DFT results

Calculations on a neutral Te vacancy in 1T-CrTe2 [P-3m1] (27-atom cell) with rev-vdW-DF2 yield a density of states within about 0.4 eV of the Fermi level of 0.572 states/eV per atom, a spin polarisation near the Fermi level of 49.15 %, a net spin moment of the cell of 22.68 μB and a largest spin moment on one atom of 2.840 μB.
With DFT-HSE06, we obtain for Sr substituting for La in La6NbO12 [R-3] (1 in 12) (remark: doubtful: the run may have ended in a false, metastable or unconverged electronic or spin state) a density of states within about 0.4 eV of the Fermi level of 0.704 states/eV per atom.
With DFT-PBEsol, we obtain for PdCoB2 [P21/c] a density of states within about 0.4 eV of the Fermi level of 0.467 states/eV per atom.
Calculations on substitutional Pb (Pb_Al) (site 1 of 4) in Al [P31m] (1 out of 54) with HSE12s+SOC (remark: doubtful) yield a density of states within about 0.4 eV of the Fermi level of 0.404 states/eV per atom.
Calculations on Rh7Ir [Fm-3m] with N12 yield a density of states within about 0.4 eV of the Fermi level of 1.417 states/eV per atom.
Calculations on rutile-type IrO2 with OFR2 yield a density of states within about 0.4 eV of the Fermi level of 0.475 states/eV per atom.
With DFT-HSE06, we obtain for neutral antisite Ta on the Nb sublattice (Ta_Nb) in NbTa4TiC6 [P3m1] (48 atoms per supercell) a density of states within about 0.4 eV of the Fermi level of 0.272 states/eV per atom.
Calculations on a substitutional Hf impurity at the Ti site (Hf_Ti) (site 1 of 7) in WTi7C6N2 [Pm] (1 out of 14) with DFT-HSE06 yield a density of states within about 0.4 eV of the Fermi level of 0.236 states/eV per atom.
Calculations on neutral antisite Cu on the Ni sublattice (Cu_Ni) in Cu13Ni2 [P-1] (30 atoms per supercell) with MS-PBEl yield a density of states within about 0.4 eV of the Fermi level of 0.382 states/eV per atom.
With vdW-DF3-opt1, we obtain for a substitutional Bi impurity at the Sc site (Bi_Sc) (next to 3 Si and 3 Te) in Sc8Si3Te4Se [R-3m] (1 out of 16) a density of states within about 0.4 eV of the Fermi level of 0.359 states/eV per atom.
With mBEEF, we obtain for a substitutional Co impurity at the Pt site (Co_Pt) (site 4 of 4) in Pt9Fe2Sc [P4/mmm] (11.1% Co substitution) (remark: not the ground state) a density of states within about 0.4 eV of the Fermi level of 0.593 states/eV per atom, a spin polarisation near the Fermi level of -9.10 %, a net spin moment of the cell of 10.89 μB and a largest spin moment on one atom of 3.563 μB.
With WC, we obtain for a substitutional In impurity at the Mg site (In_Mg) in Pd6TaMg [P4/mmm] (1 out of 4) a density of states within about 0.4 eV of the Fermi level of 0.463 states/eV per atom.
Calculations on a neutral Ni vacancy (next to 4 Co and 8 Ni) in CoNi6Sb [P4/mmm] (32-atom cell) with DFT-r2SCAN yield a density of states within about 0.4 eV of the Fermi level of 0.887 states/eV per atom, a spin polarisation near the Fermi level of -59.54 %, a net spin moment of the cell of 18.67 μB and a largest spin moment on one atom of 2.099 μB.
With DFT (LDA), we obtain for Cr substituting for Mn in MnFe3 [P4/mmm] (25% Cr) (remark: doubtful) a density of states within about 0.4 eV of the Fermi level of 1.181 states/eV per atom, a spin polarisation near the Fermi level of 27.68 %, a net spin moment of the cell of 26.38 μB and a largest spin moment on one atom of 2.232 μB.
Calculations on neutral antisite In on the Al sublattice (In_Al) in AlInV4C2 [P-6m2] (32 atoms per supercell) with r2SCAN+SOC yield a density of states within about 0.4 eV of the Fermi level of 0.601 states/eV per atom.
With DFT-HSE06, we obtain for a neutral N vacancy (V_N) (site 1 of 3) in ordered Hf0.5Zr1.5N [Cmmm] (24 atoms per supercell) a density of states within about 0.4 eV of the Fermi level of 0.404 states/eV per atom.